First-principles data

Formula	Case	Method	Remark	Barrier height from the adsorbed reactant to the transition state [eV]
reaction Al(acac)(CH3)2* → Al(CH3)2* + acac* on Ru(0001)	acac: acetylacetonate	r2SCAN+rVV10//rev-vdW-DF2	the same calculation in rev-vdW-DF2 missed its lab check; a pose with a barely broken bond is lower; only an estimate, as no saddle converged; further bonds break past the saddle	1.20